Simulation summary

According to HSE06 on r²SCAN geometries, an O atom (bonded to 1 In, 1 Ga and 1 Zn at 1.83 to 2.04 Å) in amorphous InGaZnO4 (defect-free, quenched sample 3) (remark: such values missed their lab check; a learned potential made the glass) has an electric quadrupole coupling constant C_Q of the O-17 nucleus of 4.67 MHz.